Computed values

Task: estimate the GW (G0W0 from LDA) result for SrTiO3 (Amm2, no. 38).
Answer: calculated smallest direct gap 3.911 eV
In experiments on SrTiO3 (cubic perovskite, Pm-3m), the smallest direct gap is 3.75 eV.